DFT results

- V_O–N complex near the a-HfO$_2$/a-In$_2$O$_3$ interface, 5.4 Å into the amorphous HfO2 from interface 1: HSE06 (remark: one site in one model; this method missed its lab check) isotropic N-14 hyperfine coupling of the atom with the most spin (charge state +3) 12.7 MHz